First-principles data

PET-MAD-S 1.6 (machine-learned potential) predicts that the neutral Fr_{Rb} defect in Br3FrRb2 (space group P-3m1) (24-atom cell, from the pure elements) has an energy of formation of 0.4 eV.
TM predicts that the neutral V_{S} defect (site 2 of 3) in PtS7Sn3Te (space group R3m) (24-atom cell, from the pure elements) (remark: doubtful: it includes the strain energy of another functional's geometry) has an energy of formation of 1.7 eV.
PET-OMat-S (machine-learned potential) gives the neutral Sc_{Zn} defect (site 2 of 3) in Sc6SiZn5 (space group Cmmm) (36-atom cell, from the pure elements) an energy of formation of 1.6 eV.
r2SCAN+SOC predicts that a neutral Al vacancy (8-fold site) in Ru2CuAl3 (space group P4/nmm) (24-atom cell, from the pure elements) (remark: doubtful: it includes the strain energy of another functional's geometry) has an energy of formation of 2.4 eV.
LDA predicts that the neutral H_{i} defect in GaIn6N7 (space group R-3) (28-atom cell, from the pure elements) (remark: doubtful: it includes the strain energy of another functional's geometry) has an energy of formation of 0.3 eV.
HSE06 predicts that the neutral V_{O} defect (next to 3 Ge and 1 Mg) in Ge3Mg4O16Sn3 (space group P3m1) (26-atom cell, from the pure elements) (remark: doubtful: it includes the strain energy of another functional's geometry) has an energy of formation of 5.1 eV.
GGA-PBEsol predicts that the neutral V_{Zn} defect (site 2 of 5) in RhZn15 (space group P312) (48-atom cell, Rh-rich) has an energy of formation of 0.2 eV.
GGA-PBEsol gives the neutral V_{Sn} defect (site 3 of 3) in La4PdSn3 (space group Pmm2) (32-atom cell, from the pure elements) an energy of formation of 2.3 eV.
MACE-MPA-0 (machine-learned potential) predicts that the neutral Al_{Pt} defect (4-fold site) in Al4PdPt3Sr2 (space group P-4m2) (30-atom cell, from the pure elements) has an energy of formation of 1.8 eV.
MS0 predicts that the neutral Ag_{La} defect in AgBiLa2 (space group P4/mmm) (32-atom cell, from the pure elements) (remark: doubtful: it includes the strain energy of another functional's geometry) has an energy of formation of 1.3 eV.
r2SCAN+rVV10 predicts that the neutral V_{F} defect (site 3 of 3) in F8OW2 (space group C2/m) (33-atom cell, from the pure elements) has an energy of formation of 5.0 eV.
r2SCAN+SOC predicts that a neutral C interstitial in Sc3Ru2Au (space group P4/mmm) (24-atom cell, from the pure elements) has an energy of formation of 0.5 eV.
GGA-PBEsol gives the neutral N_{i} defect in Au2RuZr (space group P4/mmm) (32-atom cell, from the pure elements) an energy of formation of 1.1 eV.
HSE06 predicts that a neutral Ar interstitial in GdMnGe2O7 (space group Cmme) (44-atom cell, from the pure elements) (remark: doubtful: it includes the strain energy of another functional's geometry) has an energy of formation of 5.9 eV.
GGA-PBEsol predicts that the neutral Se_{Ni} defect in a sheet of NiSe2 (36-atom cell, Se-rich) has an energy of formation of 0.6 eV.
r²SCAN predicts that the neutral V_{Ti} defect (site 1 of 2) in N8Ti3Zr5 (space group Cmm2) (32-atom cell, from the pure elements) has an energy of formation of 3.0 eV.
SevenNet-l3i5 (machine-learned potential) predicts that a neutral Cd vacancy (site 4 of 4) in Cd4Zn2S5Se (space group P3m1) (36-atom cell, from the pure elements) has an energy of formation of 3.3 eV.
SevenNet-0 (machine-learned potential) gives a neutral Zr-on-Sn antisite (site 1 of 2) in HfZrSn2O8 (space group Pm) (24-atom cell, from the pure elements) an energy of formation of -5.4 eV.
PBEsol+D3(BJ) predicts that the neutral Al_{i} defect in AgAl5Ga (space group P4/mmm) (28-atom cell, from the pure elements) (remark: doubtful: it includes the strain energy of another functional's geometry) has an energy of formation of -0.5 eV.
r2SCAN+D3(BJ)-ATM predicts that the neutral V_{Al} defect in AgAlZr2 (space group P4/mmm) (32-atom cell, from the pure elements) has an energy of formation of 3.1 eV.
r²SCAN gives a neutral O interstitial in GaAl4As2Sb3 (space group P1) (40-atom cell, from the pure elements) an energy of formation of -1.5 eV.
r²SCAN gives a neutral Nb-on-Ta antisite in Sr2TaNbO6 (space group P4/mmm) (40-atom cell, from the pure elements) an energy of formation of 0.2 eV.
GGA-PBEsol gives the neutral Cu_{Sc} defect in AlCu4Sc (space group F-43m) (24-atom cell, from the pure elements) an energy of formation of 2.0 eV.
GGA-PBEsol predicts that the neutral Ti_{Si} defect (site 1 of 2) in Ge3Nb8Si3Ti2 (space group P1) (32-atom cell, from the pure elements) has an energy of formation of 2.6 eV.